Calculations on Ta₃VO₁₀ (Pm) (+1.5% (001) biaxial strain) with PET-MAD-S 1.6 (machine-learned potential) yield a V/N of 13.6 Å^3/atom.

With AM05, we obtain for GeTiO₄ (P312) (-1% (0001) biaxial strain) a computed minimum direct band gap of 3.990 eV.

Calculations on ordered Hf₀.₂₅Zr₀.₇₅O₂ (C2/m) with r2SCAN yield a cell parameter a of 11.91 angstrom, a b lattice parameter of 3.590 angstrom, a lattice constant c of 6.218 angstrom, a crystallographic density D_x of 7.361 g/cc, an average nearest-neighbor distance of 2.189 angstrom and a ∠(a, c) of the conventional cell of 100.0 deg.

Calculations on W₂AlN₃ (C2/m) (in the unit cell of W₂VN₃) with PBE yield a D(E) averaged from about 0.4 eV below to about 0.4 eV above E_F of 0.247 states/eV per atom.